First-principles data

r2SCAN predicts that the (1 0 3) facet of Rh3Pd in P4/mmm, tetragonal has a WF of 4.95 eV.
r2SCAN gives the (1 1 4) facet of Pd5Al3 in I4/mmm, tetragonal a WF of 4.78 eV.
r2SCAN predicts that the (10-12) facet of TiMoN2 in P63/mmc, hexagonal has a WF of 3.70 eV.
r²SCAN+rVV10 predicts that the (1 1 0) facet of Cs3P2 in C2/c, monoclinic has a WF of 1.44 eV.